Formula  System  Functional  Remark  Initial-state Zn 1s core-level shift (CLS) from the mean Zn binding energy in the defect-free film [eV]  Initial-state contribution to the Zn 1s binding energy shift, referenced to the same atom with no defect present [eV]
non-crystalline InGaZnO₄ formed by cooling at 270 kelvin per picosecond  Zn atom (bonded to 5 O; to 4 O without the defect; 3.47 Å from the defect) at an O vacancy holding one H (charge +1; as H on metal; the missing O was bonded to 1 In and 2 Ga; nearest metals Ga at 1.8 Å, Ga at 2.0 Å, In at 2.5 Å, In at 3.2 Å and Zn at 3.2 Å)  DFT (r2SCAN)  not checked against measurements; a learned potential made the glass; includes a lasting rearrangement of the glass; without the cell's charged background, about 0.2 eV higher per unit of positive charge; with the core hole its sign may differ  -0.20  0.02
amorphous mixed oxide of indium, gallium and zinc in the atomic proportions 5:1:6  Zn atom (bonded to 4 O; 3.42 Å from the defect) at an O vacancy holding two H (charge 0; as two H on metals; the missing O was bonded to 2 In and 1 Ga; nearest metals Ga at 1.8 Å, In at 2.1 Å, Zn at 3.0 Å, In at 3.2 Å and Zn at 3.4 Å)  DFT (r2SCAN)  not checked against measurements; a learned potential made the glass; includes a lasting rearrangement of the glass; with the core hole its sign may differ  0.17  -0.15
amorphous In-Ga-Zn oxide (In:Ga:Zn = 1:3:6)  Zn atom (bonded to 4 O; 3.27 Å from the defect) at interstitial H (charge +1; as a hydroxyl; nearest metals Zn at 2.5 Å, Zn at 2.7 Å, In at 2.7 Å, Zn at 2.7 Å and Ga at 2.8 Å)  DFT (r2SCAN)  not checked against measurements; a learned potential made the glass; includes a lasting rearrangement of the glass; without the cell's charged background, about 0.2 eV higher per unit of positive charge; with the core hole its sign may differ  -0.05  -0.01
amorphous mixed oxide of indium, gallium and zinc in the atomic proportions 3:1:2  Zn atom (bonded to 4 O; to 5 O without the defect; 3.34 Å from the defect) at an O vacancy holding two H (charge 0; as two H on metals; the missing O was bonded to 2 In, 1 Ga and 1 Zn; nearest metals In at 2.1 Å, In at 2.1 Å, Ga at 2.3 Å, Zn at 2.8 Å and Ga at 3.3 Å)  DFT (r2SCAN)  not checked against measurements; a learned potential made the glass; includes a lasting rearrangement of the glass; with the core hole its sign may differ  0.09  0.61